| crystal | space group | case | functional | orientationally averaged effective hole mass (harmonic average) [m_0] |
|---|---|---|---|---|
| ordered Hf$_{0.75}$Ti$_{0.25}$SSe | No. 8 | two-dimensional crystal, number of layers: 1 | MVS | 0.215 |